K<sub>2</sub>SCl<sub>6</sub> (space group Fm-3m)
functional: r²SCAN
volume: 25.5 Å^3/atom

SrCuGe (space group I41md), (100) surface, 8.6 Å film
functional: optB88-vdW
work function Φ: 3.31 eV

SrCu2Si2 (space group I4/mmm), Li substituting for Cu, 1 in 10
functional: HSE06
ΔE<sub>sub</sub>: 0.08 eV

Li<sub>4</sub>TeO<sub>5</sub> (space group P-1), fluorine-on-oxygen substitution (F<sub>O</sub>) (site 5 of 5), 1 in every 20 substituted
functional: PBEsol+D3(BJ)
remark: doubtful: it includes the strain energy of another functional's geometry
ΔE<sub>sub</sub>: 0.06 eV